DFT results

Within r2SCAN, Al on Ga's site next to Be on Ga's site in wurtzite GaN (P63mc) (charge 0, Cs symmetry, local vibrational mode: the highest of 8) (remark: may lie within the host's longitudinal optical band) is found to have a share of the mode's kinetic energy (on the defect's Be) of 0.43, a share of the mode's kinetic energy (on an N 1.72 Å from the defect's Be, the higher in share of 2 such) of 0.12, a share of the mode's kinetic energy (on an N 1.72 Å from the defect's Be, the lower in share of 2 such) of 0.11, a share of the mode's kinetic energy (on an N 1.73 Å from the defect's Be) of 0.05, a share of the mode's kinetic energy (on an N 1.88 Å from the defect's Al) of 0.02 and an angle of the motion from the c axis (for the defect's Be) of 90 degrees.